Task: estimate the DD-PBE0 result for a-InGaZnO (In:Ga:Zn = 2:1:3) with one O atom replaced by N (O site originally coordinated by two Zn (1.98, 2.08 Å) and two In (2.17, 2.22 Å), Fermi level at the CBM, relative to ½N2 and ½O2) (remark: a learned potential made the glass; not checked against measurements, and a related check on crystals missed; a single hole may be bound too weakly; one site in one model).
Answer: formation energy (charge 0) 4.89 eV

Task: estimate the rev-vdW-DF2 result for CH2CH(CH2)OH/Ir(111) (remark: this method missed its lab check).
Answer: formation energy (against CH4(g), H2O(g) and H2(g)) 1.74 eV